Simulation summary

Calculations on the reaction MoCp(CO)2(NO)* → Mo(CO)2(NO)* + (Cp)* on Mo(111) with rev-vdW-DF2 (remark: this method missed its lab check; an adsorbate's ring lies on the surface, and has nearly left its metal; it probably has a faster way to split) yield an activation barrier from the adsorbed reactant of 0.75 eV.

Calculations on the surface step Rh(CH3C(O)CHC(CH2)O)(CO)2* → Rh(CO)2* + CH3C(O)CHC(CH2)O* on the Rh(100) surface with rev-vdW-DF2 (remark: this method missed its lab check) yield an activation barrier from the adsorbed reactant of 0.44 eV.

With optB88-vdW//rev-vdW-DF2, we obtain for the reaction Ru(tmm)(CO)3* → Ru(CH2C(CH)CH2)(CO)3* + H* on Ru(10-15) precovered with 2.4 tmm per nm² (1.69 nm² cell, tmm: trimethylenemethane) (remark: the same calculation in rev-vdW-DF2 missed its lab check on clean surfaces' barriers; a ligand is bound by another atom than usual; the barrier may be far too high, as the path may not begin at the reactant's lowest pose) an activation barrier from the adsorbed reactant of 1.03 eV.

Calculations on the bond-breaking step that turns adsorbed RuF5 into adsorbed RuF4 plus fluorine adatom on Al/Ru-terminated RuAl(110) with optB88-vdW//rev-vdW-DF2 (remark: the same calculation in rev-vdW-DF2 missed its lab check; it probably has a faster way to split; further bonds break past the saddle) yield an activation barrier from the adsorbed reactant of 0.08 eV and an energy of the transition state relative to the gas-phase reactant of -5.58 eV.

With RPBE//rev-vdW-DF2, we obtain for Al(CH3)2Cl* → Al(CH3)2* + Cl* on Al/Ni-terminated NiAl(110) with 7.5 preadsorbed CH3 per nm² (in-plane cell area 0.94 nm²) (remark: an adsorbed state may be short-lived; the layer has a lower arrangement that the search missed; the barrier may be far too high, as the path may not begin at the reactant's lowest pose; the layer rearranges into a higher form than its reference, and a lower one may exist; the reactant is unbound in this method, so this means little) an activation barrier from the adsorbed reactant of 1.67 eV.

With rev-vdW-DF2, we obtain for the reaction Co(cyclo[C(CHCH3)CHCHCHCH])(EtCp)* → Co(EtCp)* + cyclo[C(CHCH3)CHCHCHCH]* on Si-terminated CoSi2(111) precovered with 16.1 Si per nm² (in-plane cell area 1.49 nm²) (remark: this method missed its lab check on clean surfaces' barriers; DFT didn't follow the whole path) an activation barrier from the adsorbed reactant of 1.76 eV and a reverse activation barrier from the separately adsorbed products of 3.06 eV.

Calculations on the reaction Ir(MeCp)(chd)* → Ir(MeCp)* + chd* on Ir(111) precovered with 1.2 (MeCp) per nm² (1.61 nm² cell, chd: 1,3-cyclohexadiene) with rev-vdW-DF2 (remark: this method missed its lab check on clean surfaces' barriers; the path may rise further; only an estimate, as no saddle converged) yield an activation barrier from the adsorbed reactant of 0.99 eV.

Calculations on the reaction Ti(N(CH3)2)2Cl2* → Ti(CH3NCH2)(N(CH3)2)Cl2* + H* on Si-terminated C54-TiSi2(111) precovered with 7.3 CH3 per nm² (in-plane cell area 1.36 nm²) with rev-vdW-DF2 (remark: this method missed its lab check on clean surfaces' barriers; the surface itself rearranges; the layer rearranges into a lower form than its reference; an adsorbed state may be short-lived; the layer has a lower arrangement that the search missed; counts from the reactant's rearranged layer; may include a further rebuilding of the surface) yield an activation barrier from the adsorbed reactant of 1.49 eV.

With optB88-vdW//rev-vdW-DF2, we obtain for the reaction Al(CH3CH(CH2)CH3)(dmap)* → Al(CH3CH(CH2)CH3)* + dmap* on Al/Cu-terminated θ-CuAl2(101) (dmap: 1-dimethylamino-2-propoxide) (remark: the same calculation in rev-vdW-DF2 missed its lab check) an activation barrier from the adsorbed reactant of 1.36 eV.

Calculations on the dissociation of adsorbed SiH3CH3 into adsorbed CH3 and SiH3 on Si-terminated Mo3Si(110) with 5.9 preadsorbed I atoms per nm² (in-plane cell area 1.35 nm²) with rev-vdW-DF2 (remark: this method missed its lab check on clean surfaces' barriers; the layer rearranges into a higher form than its reference, and a lower one may exist) yield an activation barrier from the adsorbed reactant of 1.54 eV and an energy of the transition state relative to the gas-phase reactant of 1.32 eV.

Calculations on the reaction CO2* → CO* + O* on Ru/Si-terminated CsCl-type RuSi(110) precovered with 6.2 CO per nm² (in-plane cell area 0.97 nm²) with optB88-vdW//rev-vdW-DF2 (remark: the same calculation in rev-vdW-DF2 missed its lab check on clean surfaces' barriers) yield an activation barrier from the adsorbed reactant of 0.32 eV, a reverse activation barrier from the separately adsorbed products of 1.09 eV and an energy of the transition state less that on the clean surface, both relative to the gas of -0.05 eV.

Calculations on the reaction Ni(iPr-dad)2* → Ni(CH3CH(CH3)NCHCHNC(CH3)CH3)(iPr-dad)* + H* on Ni/Si-terminated NiSi(111) precovered with 0.6 iPr-dad per nm² (1.54 nm² cell, iPr-dad: 1,4-diisopropyl-1,4-diazabutadiene) with rev-vdW-DF2 (remark: this method missed its lab check on clean surfaces' barriers; the layer rearranges into a higher form than its reference, and a lower one may exist) yield an activation barrier from the adsorbed reactant of 0.93 eV.